| Crystal | System | Theory | Remark | Result |
|---|---|---|---|---|
| a free-standing (101) film of 5 cation layers cut from tetragonal (P42/nmc) HfO2 | indexed on a 3.6 × 3.6 × 5.2 Å cell, with 5 H2O taken up on each face per 45 Å² cell | r2SCAN+rVV10 | not checked against measurements; it may have no barrier to the lower form; only metastable | relative change in interlayer spacing from the bulk value for cation layers 1 and 2 (layer 1 at the surface, mean of the two faces) 1.5 %; relative change in interlayer spacing from the bulk value for cation layers 2 and 3 (layer 1 at the surface, mean of the two faces) 0.8 % |
| freestanding (100)-oriented tetragonal Hf$_{0.5}$Zr$_{0.5}$O$_2$ (P42/nmc) thin film with a thickness of 8 cation layers | bare slab biaxially strained by -3%, Hf and Zr on alternating cation planes, indices based on a 3.6 × 3.6 × 5.2 Å unit cell | r2SCAN+rVV10 | this method missed its lab check; the film left that phase as it relaxed, and what it became depends on the search | relative change in interlayer spacing from the bulk value for cation layers 1 and 2 (layer 1 at the surface, mean of the two faces) -2.8 %; relative change in interlayer spacing from the bulk value for cation layers 2 and 3 (layer 1 at the surface, mean of the two faces) 6.4 %; relative change in interlayer spacing from the bulk value for cation layers 3 and 4 (layer 1 at the surface, mean of the two faces) 7.1 %; relative change in interlayer spacing from the bulk value for cation layers 4 and 5 (layer 1 at the surface, mean of the two faces) 4.2 % |
| unsupported w-GaN(0001) film (P6_3mc, 7 cation layers) | (2×2) surface cell, OH⁻ on the positive face and H⁺ on the negative face, 3 of each added per 35 Å² | r2SCAN+rVV10 | not checked against measurements | interlayer relaxation between cation layers 1 and 2 relative to the bulk (numbered from the positive polar surface) 8.3 %; interlayer relaxation between cation layers 2 and 3 relative to the bulk (numbered from the positive polar surface) -0.3 %; interlayer relaxation between cation layers 3 and 4 relative to the bulk (numbered from the positive polar surface) -0.1 %; interlayer relaxation between cation layers 4 and 5 relative to the bulk (numbered from the positive polar surface) -0.1 %; interlayer relaxation between cation layers 5 and 6 relative to the bulk (numbered from the positive polar surface) -0.1 %; interlayer relaxation between cation layers 6 and 7 relative to the bulk (numbered from the positive polar surface) 0.2 % |
| freestanding (100)-oriented tetragonal ZrO$_2$ (P42/nmc) thin film with a thickness of 8 cation layers | indexed with a = 3.6 Å, b = 3.6 Å, c = 5.2 Å, coverage of 1 NH$_3$ per 37 Å² on each surface | r2SCAN+rVV10 | not checked against measurements; it may have no barrier to the lower form; only metastable | relative change in interlayer spacing from the bulk value for cation layers 1 and 2 (layer 1 at the surface, mean of the two faces) -20.4 %; relative change in interlayer spacing from the bulk value for cation layers 2 and 3 (layer 1 at the surface, mean of the two faces) 15.7 %; relative change in interlayer spacing from the bulk value for cation layers 3 and 4 (layer 1 at the surface, mean of the two faces) -9.7 %; relative change in interlayer spacing from the bulk value for cation layers 4 and 5 (layer 1 at the surface, mean of the two faces) 9.5 % |